We ran r2SCAN+rVV10 on the band of the bend of SiH bonded to Ru and three Si (the lower in wavenumber of 2 such; one mode per cell) at the reacting site after the step Si-H* + RuCp2 → Si-Ru(C5H5)* + CpH on Si(100)-(2×1), with one H on each dimer atom (1.2 nm² cell) (remark: not checked against measurements; this method's intensities are noisy on Si and Ge, and weak ones by twofold or more; the product may have lower forms) and found that its IR intensity per cell from the dynamic dipole normal to the surface is 0.9 km/mol.

We ran PBEsol on the band of the bend of SiH bonded to two Cl and O (the lower in wavenumber of 2 such; one mode per cell) at the reacting site before the step O-SiHCl2* + H2O → O-SiHCl(OH)* + HCl (earlier: SiHCl3 binds at O-H and loses Cl as HCl) on OH-terminated amorphous SiO2 (4.1 OH nm⁻²) (1.5 nm² cell) (remark: not checked against measurements; one small patch, and a learned potential made the glass; rough, from few k-points) and found that its in-plane infrared intensity I_x + I_y per cell is 100 km/mol.